Simulation summary

HfZrO₄ (space group P1̄), Rh incorporated on the Hf sublattice (Rh_Hf), ordered phase of the alloy
functional: DD-RSH-CAM
remark: this charge state isn't settled
nearest-neighbour Rh–O distance, charge state -3: 1.99 Å
rhodium displacement from the lattice site in the -3 charge state: 0.89 Å
nearest-neighbour Rh–O distance, charge state -5: 2.02 Å
rhodium displacement from the lattice site in the -5 charge state: 1.53 Å